A Fe(Si) center in 3C-SiC (F4̄3m) (3C polytype, charge +1, spin 1/2, about D2d symmetry, nucleus: Si with 4 C at 1.88 to 1.89 Å, 5.34 Å from the atom with the most spin, mean of 4 alike) was studied in DD-PBE0 on HSE06 geometries (remark: the ground state is unsure; may be spin-contaminated), where its net spin on the atom (in its Voronoi cell) equals 0.000 electrons.

Se on O's site in monoclinic HfO2 (P21/c) (charge +1, spin 1/2, on the O site with 3 Hf at a mean 2.08 Å, about C1 symmetry, nucleus: Se with 2 O at 2.44 to 2.55 Å and 4 Hf at 2.49 to 2.91 Å, part of the defect and with the most spin) was studied in HSE06 (remark: this charge is never the stable one), where its net spin on the atom (in its Voronoi cell) equals 0.541 electrons, its net s spin on the atom (in its PAW sphere) equals 0.008 electrons, its net p spin on the atom (in its PAW sphere) equals 0.387 electrons and its net d spin on the atom (in its PAW sphere) equals 0.005 electrons.

The V(Si)–Bi(Si) pair in diamond cubic Si (charge -1, spin 1, about C3v symmetry, nucleus: Si with 4 Si at 2.36 to 2.37 Å, 3.92 Å from the atom with the most spin, mean of 6 alike) was studied in HSE06, where its net spin on the atom (in its Voronoi cell) equals 0.029 electrons, its net s spin on the atom (in its PAW sphere) equals 0.002 electrons, its net p spin on the atom (in its PAW sphere) equals 0.011 electrons and its net d spin on the atom (in its PAW sphere) equals 0.001 electrons.